DFT results

crystal; space group; case; theory; remark; result
gas-phase dissociative electron attachment e⁻ + Pt(OH)(acac) → Pt(acac)⁻ + OH; -; acac: acetylacetonato; PBE0-D3(BJ)//ωB97X-D3(BJ); not checked against measurements; thermochemical threshold energy at 0 K 2.43 eV
polar Pca2₁ HfO2 with cation-site Al and anion-site H fractions of 3.12% and 1.56% respectively; -; 0 GPa, Hf31AlO63H quasirandom supercell, single configuration, single domain, 1-axis on the long axis, 3-axis on the polarization vector as defined from cubic fluorite; DFT (PBEsol); not checked against measurements; "piezoelectric constant e33 -1.48 C/m²; piezoelectric constant e31 -1.65 C/m²; piezoelectric constant e32 -1.46 C/m²; piezoelectric constant e15 -0.27 C/m²; piezoelectric constant e24 0.68 C/m²"
reconstructed C54 TiSi2(001) slab with 0.6 F per nm² adsorbed; -; reaction F(g) → F(surface), surface area of 1.57 nm² per cell; r²SCAN+rVV10; "not checked against measurements; a rebuilt layer, which a real surface needn't reach"; mean reaction energy (from zero up to this coverage) -5.64 eV
reaction Pt(CH3)3(Cp)* → Pt(CH3)2(Cp)* + CH3* on Si-terminated PtSi(011) (axes b < a < c) precovered with 5.7 Cl per nm²; -; in-plane cell area 1.58 nm²; harmonic transition-state theory on RPBE//rev-vdW-DF2; "the surface itself rearranges; may be too fast, as any rise to the separated fragments isn't counted"; log10 of the reaction probability per collision from the gas (300 °C, if the layer doesn't block it) -23.5
(Be, Sn) co-doped layered hexagonal GaN with 4.17% Be and 4.17% Sn on the cation sites, layers held flat; -; σ = 0, single SQS configuration, Ga44Be2Sn2N48; r²SCAN+rVV10; -; "effective coordination number of Ga 3.4; mean bond length of Ga 1.929 Å; effective coordination number of Be 3.0; mean bond length of Be 1.739 Å; effective coordination number of Sn 4.3; mean bond length of Sn 2.062 Å"
RhSi; Pnma; Pd migration by the vacancy mechanism, on Rh's site, paired with a vacancy of Rh, axes b < a < c; RPBE on r²SCAN geometries; "not checked against measurements; an upper bound; activation energies built on it missed their lab check"; "migration barrier (along [010]) 2.72 eV; upper bound on the migration barrier (within the (001) plane) 2.76 eV; upper bound on the migration barrier (in all three dimensions) 3.26 eV; top of the highest hop in which the guest moves (above the lowest guest-vacancy pair) 2.31 eV"
amorphous In-Zn oxide (In:Zn = 2:1); -; "In atom (with a share of the trapped electrons; neighbours O at 2.18, 2.19, 2.24 and 2.33 Å; nearest metal In at 3.14 Å; 2.86 Å from the defect) at interstitial H (charge -1; as a hydroxyl; nearest metals Zn at 2.3 Å, In at 2.5 Å, In at 2.7 Å, In at 2.8 Å and In at 2.9 Å)"; HSE06 on r²SCAN geometries; "such values missed their lab check, which had only other elements; a learned potential made the glass; it may ionize in a larger cell; metals trap two of the electrons, and in HSE06 such forms are almost never as stable as charge +1"; "quadrupole coupling C_Q of ¹¹⁵In 304 MHz; field-gradient asymmetry η 0.59"
an extra Y atom in fluorosilicate glass (SiOF) with 7% F; -; charge +2, mean over cells' lowest sites; r2SCAN meta-GGA; the glass is a bond-switching model; "Bader charge of Y 1.76 e; net spin moment 1 μB"
glassy WO3; -; reaction W-O + HCl → W-Cl + H-O of one molecule with one W-O bond, at one 1.7 Å bond picked for a low transition state, with the attacked W bonded to 5 O, and the leaving O to 1 W; r²SCAN+rVV10; "this method missed its lab check on reaction energies; a learned potential made the glass; other bonds change too; its cells are open ones, with large voids; the search is unsure in glasses with a metal; the attacked bond doesn't fully break"; reaction energy (from the free gas and the empty glass, negative if favourable) -1.09 eV
bare (100) surface of MgO; -; ordered monolayer of the sulfonic acid C4H10O3S (R-SO3H → RSO3* + H*, R = butyl, H* on a surface anion); BEEF-vdW on rev-vdW-DF2 geometries; this kind of calculation missed its lab check; packing density with the lowest energy per molecule (out of 3.25, 3.79 and 4.55) 3.25 molecules/nm²
amorphous oxide with a metal composition of In:Ga:Zn = 1:1:4; -; O vacancy holding two H (charge +2); r2SCAN meta-GGA; "not checked against measurements; a learned potential made the glass; with the core hole its sign may differ; some sites aren't minima in HSE06"; scatter (1σ) of the initial-state O 1s binding-energy shift (among 6 sites, each averaged over the O other than a hydroxyl's within 4 Å of the defect, relative to the same atoms without it) 0.05 eV
amorphous gallium zinc oxide with an atomic Ga:Zn ratio of 1:2; -; "O atom (bonded to 1 Ga and 3 Zn; 3.94 Å from the defect) at interstitial H (charge +1; as a hydroxyl; nearest metals Zn at 2.5 Å, Ga at 2.5 Å, Zn at 2.6 Å, Zn at 2.9 Å and Zn at 3.1 Å)"; LAK on r²SCAN geometries; "such values missed their lab check; a learned potential made the glass"; quadrupole coupling C_Q of ¹⁷O 2.33 MHz
amorphous Ga-Zn oxide (Ga:Zn = 5:1); -; "H that isn't a hydroxyl's at an O vacancy holding two H (charge +1; with a neutral H atom or a hole on O)"; HSE06 on r²SCAN geometries; "not checked against measurements; a learned potential made the glass; such forms are almost never the stable ones; some sites aren't minima in HSE06"; "isotropic ¹H hyperfine coupling (mean over 6 sites) 596 MHz; isotropic ¹H hyperfine coupling (lowest of 6 sites) 5.0 MHz; isotropic ¹H hyperfine coupling (highest of 6 sites) 1293 MHz; scatter (1σ) of the isotropic ¹H hyperfine coupling (over 6 sites) 535 MHz"
β-Si3N4(0001) surface with 6.0 NH2/nm² and 6.0 NH/nm²; -; reaction N-H* + ZnMe2 → N-ZnMe* + CH4 (first ligand exchange), in-plane supercell area of 1.50 nm²; r²SCAN+rVV10; -; "zero-point correction to the activation barrier (from the adsorbed state) -0.12 eV; zero-point correction to the transition-state energy (relative to the separated reactants) -0.09 eV; zero-point correction to the adsorption energy before reaction 0.03 eV; zero-point correction to the reaction energy (from the separated reactants to the separated products) 0.00 eV"
tetragonal (P4mm) KNbO3(001) sandwiched between short-circuited Au(001) electrodes; -; thickness 16 cation planes, NbO2 at the lower interface and KO at the upper, fcc Au at the film's in-plane lattice constant, abrupt interfaces, one domain, P↑ pointing at the top interface, planes counted from the bottom, the interface P points away from; r²SCAN+rVV10; not checked against measurements; "mean cation Bader charge in cation plane 7 2.84 e; mean cation Bader charge in cation plane 8 0.84 e; mean cation Bader charge in cation plane 9 2.84 e; mean cation Bader charge in cation plane 10 0.84 e; mean cation Bader charge in cation plane 11 2.84 e; mean cation Bader charge in cation plane 12 0.84 e"
interstitial H near the interface of amorphous Al2O3 on ZnO(11-20); -; 0.8 Å into the ZnO from interface 1, bonded to 1 O at charge +1, bonded to 2 Zn at charge -1; HSE06 hybrid DFT; "one site in one model; a metastable level; this method missed its lab check; includes rebonding"; "vertical level above valence band of ZnO (charge -1 to 0) 0.43 eV; relaxation energy after the vertical transition (charge -1 to 0) 0.94 eV; mass-weighted displacement ΔQ between the charge states (0/-1) 7.4 amu^½ Å"